compound  system  theory  remark  surface stress f along the 7.14 Å cell axis (f > 0 for tension) [N/m]  tension-positive surface stress at right angles to the cell's 7.14 Å side [N/m]  surface shear stress magnitude along the 7.14 Å cell vector [N/m]
free-standing (111) slab of polar orthorhombic (Pca21) Hf0.5Zr0.5O2 with 4 cation layers  polar axis c, Hf and Zr in alternate planes, with 1 × (OH⁻ added on the positive face and H⁺ added on the negative face) per 45 Å² cell  r2SCAN+rVV10  not checked against measurements  5.28  2.91  0.14